Simulation summary

1. TaMo3 [P4/mmm]: PET-OMAD-S (machine-learned potential) bulk modulus B_0 239 GPa
2. ordered Ni2Ge0.5Si0.5 [P4/mmm]: r2SCAN meta-GGA calculated band gap E_g 0.00 eV
3. RbAgH2Cl4 [I222]: r2SCAN meta-GGA volume per atom 23.9 A^3/atom
4. chalcopyrite MgSnP2: HSE06 hybrid DFT calculated band gap E_g 2.13 eV
5. TaNbWMo [I4/mmm]: OFR2 volume per atom 16.5 A^3/atom
6. Nb3Ni [Pm-3n], at the lattice parameters of Nb3Pt: r2SCAN meta-GGA total magnetic moment per atom 0.00 μB/atom
7. BaAl2ZrO6 [P-3m1], on the lattice of PbAl2ZrO6: r2SCAN meta-GGA calculated band gap E_g 2.36 eV
8. CdSbO2Cl [P21/m]: HSE06 hybrid DFT calculated E_g^dir 3.594 eV
9. As4Se3SBr4 [Cm]: rVV10 electron effective mass 0.23 mₑ
10. InPS3 [Cmc21]: HSE06+D3(BJ) volume per atom 19.8 A^3/atom
11. chalcopyrite AgAlSe2, [001] axis strained uniaxially by +2%: DFT (PBEsol) (remark: without LO-TO splitting) ω_max(Γ) 353 cm^-1
12. Cu5Sn [R32]: r2SCAN meta-GGA (remark: without LO-TO splitting) ω_max(Γ) 232 cm^-1
13. CsSiO6I [P312]: HSE06 hybrid DFT calculated E_g^dir 5.205 eV
14. Hg3Zn3S4Te2 [Cm]: DFT (PBEsol) formation energy from the elements -0.36 eV/atom
15. Mg2HgZnSe4 [P-4m2]: optB88-vdW harmonic mean of the directional hole effective masses 0.347 mₑ
16. Sc2PdAg [P4/mmm]: WC electronic density of states near the Fermi level (within about 0.2 eV) 0.857 states/eV per atom, Fermi velocity averaged over the Fermi surface 4.467 10⁵ m/s
17. Mg2Sc2Cu3Zn [P-4m2]: DFT (PBEsol) (remark: without LO-TO splitting) ω_max(Γ) 282 cm^-1
18. ferroelectric LiTaO3 [R3c], [0001] axis strained uniaxially by +1.5%: r2SCAN meta-GGA mean lateral strain ε_lat -0.419 %
19. ordered Hf0.5Zr0.5VGe [P4mm]: HSE06 hybrid DFT electronic density of states near the Fermi level (within about 0.4 eV) 0.338 states/eV per atom, Γ-point frequency of the computational cell's topmost phonon branch 333.9 cm^-1
20. BeAgVO4 [I-4]: r2SCAN+D3(BJ) (remark: doubtful) harmonic mean of the directional hole effective masses 2.558 mₑ
21. NaAsS2 [Pm]: AK13 electron effective mass 0.37 mₑ
22. CuInO2 [R-3m], at the lattice parameters of CuTlO2: r2SCAN meta-GGA calculated E_g^dir 0.727 eV
23. CaLaCdCu [F-43m]: DFT (PBEsol) (remark: without LO-TO splitting) ω_max(Γ) 170 cm^-1
24. wolframite InTaO4 [P2/c], -0.5% biaxial strain in the (001) plane: HSE12s lowest optical-branch frequency at the BZ center (negative for an imaginary mode) 114.9 cm^-1
25. PdPtAgAl [I4/mmm]: HSE06 hybrid DFT calculated band gap E_g 0.00 eV
26. 3R-WSe2, +0.5% biaxial strain parallel to (0001): r2SCAN+D3(BJ) ΔE vs. the undeformed cell 0.711 meV/atom, direction-averaged in-plane stress σ_ip (positive for tension) 1.171 GPa
27. ordered MgS0.25Se0.5Te0.25 [P-4m2]: DFT-LDA electron effective mass 0.19 mₑ
28. SiC [Cmmm]: r2SCAN+D3(BJ) lowest optical-branch frequency at the BZ center (negative for an imaginary mode) 254.5 cm^-1
29. Sc2MnAuC [P4/mmm], pressurized to 4 GPa: r2SCAN+rVV10 (remark: not the ground state) total magnetic moment per atom 0.61 μB/atom
30. Ti5Cu [Cmmm]: DFT (PBEsol) volume per atom 15.6 A^3/atom
31. ordered PbGe0.25Sn0.75 [Cmm2]: PET-MAD-S 1.6 (machine-learned potential) (remark: without LO-TO splitting) ω_max(Γ) 200 cm^-1
32. Ti2Ru3Bi2 [R3m]: DFT (PBEsol) (remark: doubtful: the gap is so narrow that the bands may be inverted) harmonic mean of the directional hole effective masses 0.583 mₑ